- tetragonal MnFe2Co3 (P4/mmm): PET-OMat-S (machine-learned potential) (remark: without LO-TO splitting) highest zone-center phonon 280 cm⁻¹
- tetragonal PbAl2ZrO6 (P4/mmm): SevenNet-0 (machine-learned potential) elastic constant C44 103.1 GPa, Poisson's ratio (Hill average) 0.290, longitudinal speed of sound in a polycrystal 6.812 km/s, transverse speed of sound in a polycrystal 3.705 km/s, elastic Debye temperature 561.4 K
- diamond cubic Si (Fd-3m): HSE06 calculated band gap 1.2 eV; vs observed: band gap 1.12 eV (adamantine, 300 K)
- BiRuO3 (R3c): SevenNet-l3i5 (machine-learned potential) shear modulus (Hill average) 39.62 GPa, Young's modulus (Hill average) 108.5 GPa, elastic constant C11 235.4 GPa, elastic constant C12 165.5 GPa, elastic constant C13 113.0 GPa, elastic constant C33 124.8 GPa
- O3-NaVS2: LDA magnetic moment 0.5 μB per atom
- orthorhombic CuBiSeCl2 (Cmcm), +0.8% equibiaxial strain in (001): PET-MAD-S 1.6+D3(BJ) (machine-learned potential) volume 23 Å³ per atom
- rhombohedral ordered AlP0.5As0.5 (R3m): PET-OMat-S (machine-learned potential) formation energy -0.5 eV per atom
- cubic ordered MgTe0.75Se0.25 (P-43m): r²SCAN+D3(BJ) calculated band gap 2.8 eV